[r²SCAN] orthorhombic GeScBiTe4 (F222): calculated band gap E_g = 0.00 eV
[HSE06@PBE] tungstenite (WS2) (P6_3/mmc): calculated band gap E_g = 1.47 eV [measured: band gap = 1.35 eV (2H, single crystal, 300 K, indirect, optical absorption)]
[GW (G0W0@PBE)] tetragonal HfTi3O8 (P-42m), keeping the HfZr3O8 lattice: calculated band gap E_g = 3.25 eV
[GFN1-xTB (tight binding)] rhombohedral C (R-3m), under biaxial strain of -3% in the (0001) plane, other dimensions fixed: calculated band gap E_g = 0.00 eV [measured: unstrained C (diamond, Fd-3m): band gap = 5.5 eV (300 K)]
[GGA-PBE] MgCd2ZnO4 (Pm), +2% uniaxial strain along [001]: calculated band gap E_g = 0.54 eV
[HSE] tetragonal In2PAs (P-4m2), under biaxial strain of -1.5% in the (001) plane: calculated band gap E_g = 0.69 eV
[GGA-PBEsol] CsCu3HfSe4 (P-43m): calculated band gap E_g = 0.81 eV
[PBE0] monoclinic HfS3 (P2_1/m), under biaxial strain of +3% in the (001) plane: calculated band gap E_g = 2.95 eV [measured: unstrained HfS3 (ZrSe3 type, P21/m): optical gap = 2.8 eV (optical absorption)]
[r²SCAN] wurtzite InSb (remark: doubtful: so small a gap may close between the k-points): calculated band gap E_g = 0.06 eV [measured: InSb (sphalerite, F-43m): band gap = 0.17 eV (300 K, direct)]
[WC] TiSnS4, sheet, +1.2% biaxial strain in its plane: calculated band gap E_g = 0.00 eV
[PBEsol0] cubic perovskite CsCdF3 (Pm-3m): calculated band gap E_g = 5.44 eV
[r2SCAN+rVV10] TiMoS2Se2 (P3m1): calculated band gap E_g = 0.00 eV